{"formula": "bare Ru(0001) slab", "case": "reaction RuCpEt(CO)2 → Ru(C5H5)Et(CO)* + CO* (RuCpEt(CO)2 = dicarbonyl(cyclopentadienyl)(ethyl)ruthenium) at a full inhibitor layer of (dimethylamino)trimethylsilane (bound by SiMe3(NMe2) → SiC5H14N* + ½ H2; 1.9 per nm²), supercell area of 1.57 nm²", "xc": "r2SCAN+rVV10", "remark": "the inhibitors move aside, over an unknown barrier", "shorter reacting Ru-C distance at the transition state [Å]": 1.87, "d_long(Ru-C) of the reacting pairs at the TS [Å]": 2.42}